Calculated properties

crystal; system; theory; remark; intensity-weighted average harmonic wavenumber [cm^-1]
(101)-oriented alpha-cristobalite SiO2 with 4.9 Q3 Si-OH surface sites per nm²; "band of the Si-O stretch of OH bonded to Si (mixed with the motion of the slab's own bonds; bend of OH bonded to Si; 6 modes per cell) at the reacting site after the step O-SiMe3* + WF6 → O-WF5* + SiMe3F (earlier: SiMe3(NMe2) binds at O-H and loses NMe2 as HNMe2), A_cell = 1.6 nm²"; PBEsol; "such values missed their lab check in r2SCAN+rVV10; the product may have lower forms"; 957